compound  system  theory  remark  Gibbs free energy change for the reaction at 25 °C [kJ mol⁻¹]
the aqueous reaction HOCl + GeH(SiH3)3 → HCl + Ge(OH)(SiH3)3  undissociated molecules at 1 mol/L in pure water, no explicit solvent  DLPNO-CCSD(T)/CBS//B3LYP-D4 plus ωB97M-V/SMD solvation  checked against only a few measurements  -258.2
transformation of HBr plus AlCl2(NH2)(H2O) into NH3 plus AlBrCl2(H2O) under aqueous conditions  1 molar in pure water, molecules treated as undissociated, explicit solvent omitted  PBE0-D3(BJ)/SMD//B3LYP-D4  checked against only a few measurements  6.6
transformation of HF plus SiF3(CH2NH2) into CH3(NH2) plus SiF4 under aqueous conditions  1 molar in pure water, molecules treated as undissociated, explicit solvent omitted  LC-ωPBE-D3(BJ)/SMD//B3LYP-D4  checked against only a few measurements; the continuum hydrates HF too weakly  -108.9
aqueous reaction S(O)2(OH)(OOH) + H16Si10 (SMILES [SiH2]1[SiH]2[SiH2][SiH]3[SiH2][SiH]1[SiH2][SiH]([SiH2]2)[SiH2]3) → H2SO4 + H16OSi10 (SMILES O[SiH]1[SiH]2[SiH2][SiH]3[SiH2][SiH]([SiH2]2)[SiH2][SiH]1[SiH2]3)  1 molar in pure water, molecules treated as undissociated, explicit solvent omitted  PBE0-D3(BJ)/SMD//B3LYP-D4  checked against only a few measurements  -417.0
reaction of H3PO4 with Ga(NH2)2(NH3)(NHGa(NH2)2(NH3)) in water to give P(O)(OH)2(OGa(NH2)2(NH3)) and Ga(NH2)3(NH3)  1 molar in pure water, molecules treated as undissociated, explicit solvent omitted  r2SCAN-D4/SMD//B3LYP-D4  checked against only a few measurements  -130.7
transformation of SiF3(SiH3) plus NH2OH into SiF3(ONH2) plus SiH4 under aqueous conditions  1 molar in pure water, molecules treated as undissociated, explicit solvent omitted  DLPNO-CCSD(T)/CBS//B3LYP-D4 plus ωB97M-V/SMD solvation  checked against only a few measurements  -102.1
transformation of S(O)2(OH)(OOH) plus SiH(OH)2(SiH3) into H2SO4 plus SiH(OH)2(OSiH3) under aqueous conditions  1 molar in pure water, molecules treated as undissociated, explicit solvent omitted  PBE0-D3(BJ)/SMD//B3LYP-D4  checked against only a few measurements  -545.3
aqueous reaction H2O2 + H8O6Si4 (SMILES O[Si]1(O)O[SiH2]O[SiH2]O[SiH2]O1) → Si(OH)2(OOH)(OSiH2OSiH2OSiH2OH)  1 molar in pure water, molecules treated as undissociated, explicit solvent omitted  r2SCAN-D4/SMD//B3LYP-D4  checked against only a few measurements  45.3